DFT results

When Bi₁₄O₃₆Se₅ (C2) is calculated with DFT-r2SCAN (remark: signs depend on the cell's orientation), the ionic contribution to the Pockels coefficient r32 is 1.42 pm/V, the ionic contribution to the Pockels coefficient r43 is 0.85 pm/V, the ionic contribution to the Pockels coefficient r22 is 0.56 pm/V, the ionic contribution to the Pockels coefficient r41 is 0.61 pm/V, the ionic contribution to the Pockels coefficient r52 is 0.38 pm/V and the ionic contribution to the Pockels coefficient r61 is -0.39 pm/V.